First-principles data

We ran DFT-r2SCAN on zinc-blende AlAs (space group F-43m) (-0.8% biaxial strain in the (110) plane) and found that its hole mass (harmonic mean over directions) is 0.271 m_e, its energy relative to the unstrained cell is 1.553 meV/atom and its mean in-plane stress, positive in tension is -1.321 GPa.